First-principles data

C16H22Br6F2As2Sn [P-1] | LDA | atomic volume: 12.3 Å³ per atom
sodium lead hafnium selenide Na2PbHfSe4 [P2/m] | PET-OMat-S (machine-learned potential) | ΔHf: -1.08 eV atom⁻¹